HSE06 (relaxed in HSE06) run on oxygen vacancy, amorphous InGaZnO4, 3 K/ps cooling, EF at the CBM, referenced to ½O2 (remark: a learned potential made the glass; not checked against measurements) finished: site-to-site variation (standard deviation) of ΔHf for the defect with charge +2 = 0.79 eV